{"formula": "PSCl", "sg": "No. 156", "xc": "rev-vdW-DF2", "incompressibility [GPa]": 34}
{"formula": "V3TiC2Ge2", "sg": "No. 156", "xc": "rev-vdW-DF2", "remark": "doubtful", "D(E) averaged from about 0.2 eV below to about 0.2 eV above EF [states/eV per atom]": 0.607}
{"formula": "CaHfIrAl", "sg": "No. 216", "xc": "DFT-LDA", "electron effective mass m* [m_0]": 0.85}
{"formula": "LaFe2", "sg": "No. 227", "xc": "mTASK", "total magnetic moment per atom [Bohr magnetons per atom]": 1.42}
{"formula": "InGa2Al2Sb5", "sg": "No. 160", "xc": "DFT (r2SCAN)", "remark": "without LO-TO splitting", "highest optical phonon frequency at Γ [cm^-1]": 326}
{"formula": "In2PAs", "sg": "No. 12", "xc": "PET-OMat-S (machine-learned potential)", "highest phonon frequency at q = 0 for the cell used in the calculation [cm^-1]": 208.8}
{"formula": "Pb2FeNbO6", "sg": "No. 225", "xc": "WC", "remark": "not the ground state", "maximum site-projected spin moment [Bohr magnetons]": 3.781, "D(E) averaged from about 0.4 eV below to about 0.4 eV above EF [states/eV per atom]": 0.183, "spin polarization around the Fermi energy [%]": -0.32, "experiment": "PbFe0.5Nb0.5O3 (alloy, rhombohedral perovskite, R3): ordered moment = 0.8 μB (polycrystal, for Fe, 77 K, neutron diffraction)"}
{"formula": "Ga2Se2Te", "sg": "No. 109", "case": "-1.5% biaxial strain in the (110) plane", "xc": "hybrid DFT (HSE06)", "calculated E_gap [eV]": 2.57}
{"formula": "La2PtSn3", "sg": "Imm2", "xc": "DFT (PBEsol)", "D(E) averaged from about 0.2 eV below to about 0.2 eV above EF [states/eV per atom]": 0.543}
{"formula": "Ga7As6Bi", "sg": "No. 119", "xc": "DFT (PBEsol)", "remark": "without LO-TO splitting", "highest optical phonon frequency at Γ [cm^-1]": 267}
{"formula": "ScInGa2N4", "sg": "No. 10", "xc": "DFT (r2SCAN)", "lattice constant a [Å]": 5.380, "lattice constant b [Å]": 3.137, "c-axis lattice parameter [Å]": 5.395, "calculated density [g/cc]": 6.864, "mean NN distance [Å]": 2.161, "β (conventional cell) [°]": 109.3}
{"formula": "Ca2BiIO6", "sg": "No. 146", "xc": "GAM", "frequency of the lowest Γ-point optical mode (negative values denote imaginary frequencies) [cm^-1]": 93.42, "⟨ε∞⟩": 4.681, "static refractive index n(0) averaged over directions": 2.164}
{"formula": "titanium diantimonide", "sg": "No. 129", "xc": "DFT (r2SCAN)", "intrinsic resistivity at 300 K [micro-ohm cm]": 56.9}
{"formula": "Cu2CdGeS2Te2", "sg": "Fmm2", "xc": "PET-OMat-S (machine-learned potential)", "formation enthalpy [eV/atom]": -0.26}
{"formula": "BaSrLi", "sg": "No. 107", "xc": "hybrid DFT (HSE06)", "frequency of the lowest Γ-point optical mode (negative values denote imaginary frequencies) [cm^-1]": 54.66}
{"formula": "MgY2ScN", "sg": "P4/mmm", "xc": "DFT (r2SCAN)", "formation enthalpy [eV/atom]": -0.88}
{"formula": "LiZrIrPb", "sg": "No. 216", "xc": "DFT (PBEsol)", "incompressibility [GPa]": 141}
{"formula": "tetragonal copper(I) tetraiodomercurate(II)", "case": "+3% uniaxial strain along [001]", "xc": "DFT (r2SCAN)", "remark": "without LO-TO splitting", "highest optical phonon frequency at Γ [cm^-1]": 138}
{"formula": "HfN2O6F2", "sg": "P-3m1", "xc": "r²SCAN+D3(BJ)", "remark": "doubtful", "directional harmonic mean hole mass ⟨1/mh*⟩⁻¹ [m_0]": 2.507}
{"formula": "Pt3Li2", "sg": "No. 164", "xc": "PET-MAD-S 1.6 (machine-learned potential)", "cell volume per atom [Å^3/atom]": 14.2}
{"formula": "Fe4Sn3", "sg": "No. 139", "xc": "MS-PBEl", "D(E) averaged from about 0.2 eV below to about 0.2 eV above EF [states/eV per atom]": 0.565, "spin polarization around the Fermi energy [%]": -36.04, "maximum site-projected spin moment [Bohr magnetons]": 2.626}
{"formula": "Y2NS", "sg": "P63/mmc", "xc": "PET-OMat-S (machine-learned potential)", "cell volume per atom [Å^3/atom]": 17.9}
{"formula": "AlYO3", "sg": "No. 11", "xc": "N12", "remark": "doubtful", "directional harmonic mean hole mass ⟨1/mh*⟩⁻¹ [m_0]": 1.413}
{"formula": "CsKAu2F8", "sg": "No. 44", "xc": "DFT (r2SCAN)", "directional harmonic mean hole mass ⟨1/mh*⟩⁻¹ [m_0]": 2.460}